{"compound": "MnFe3", "space_group": "P4/mmm", "method": "MACE-MPA-0 (machine-learned potential)", "energy relative to the Fm-3m order [meV/atom]": 4.186}
{"compound": "Sn₂PtTe₆", "space_group": "P-3m1, trigonal", "method": "BEEF-vdW", "lowest optical phonon at the zone centre (negative if imaginary) [cm⁻¹]": 18.94}
{"compound": "NaBiTi2O6", "space_group": "C2/m", "method": "PBEsol", "shear modulus (Hill average) [GPa]": 38.04, "Young's modulus (Hill average) [GPa]": 96.61, "energy relative to the C2/c structure [meV/atom]": 1.34, "Poisson's ratio (Hill average)": 0.270, "longitudinal speed of sound in a polycrystal [km/s]": 5.107}
{"compound": "Cs₂NaNbOF₅", "space_group": "I4mm, tetragonal", "system": "ε_[110] = -1%, uniaxial", "method": "r2SCAN", "density of states within about 0.2 eV of the Fermi level [states/eV per atom]": 0.547, "energy relative to the unstrained cell [meV/atom]": 0.327, "uniaxial stress, positive in tension [GPa]": -0.482}